Simulation summary

PBEsol gives a platinum dopant on an iridium site in cubic Ir3Sn7 (Im-3m, No. 229) (sublattice concentration 1/12) an average DOS within approximately ±0.4 eV of the Fermi level of 0.348 states/eV per atom. PET-OMAD-S (machine-learned potential) gives orthorhombic Ag2GeSeTe2 (Cmc2_1, No. 36) a bulk modulus B of 45 GPa. mTASK gives the (100) surface of CoNi2Cu (I4/mmm) (5.2 Å film) a WF of 4.3 eV. HSE06 gives the (110) surface of Mg2TiAu3 (P4/mmm) (8.9 Å film) a net spin moment of 0.2 μ_B/atom. MACE-MPA-0 (machine-learned potential) predicts that RhCo (C2/m) has a lowest ω_opt(Γ) (< 0 if imaginary) of 99.94 1/cm. r2SCAN predicts that an antimony dopant on a selenium site (site 1 of 2) in monoclinic Hg7Se2Te5 (Cm, No. 8) (sublattice concentration 1/6) (remark: doubtful) has a length of lattice vector c of 26.27 Å. MGGAC predicts that Si7C (Cm) has an average DOS within approximately ±0.4 eV of the Fermi level of 0.032 states/eV per atom. PBEsol predicts that a carbon dopant on a boron site in cubic B12Np (Fm-3m, No. 225) (8.33% C doping) has a lattice constant a of 7.340 Å, a doped-site bond distance d_avg, averaged over the 5 nearest neighbours of 1.687 Å and a volume change per atom of -2.939 %.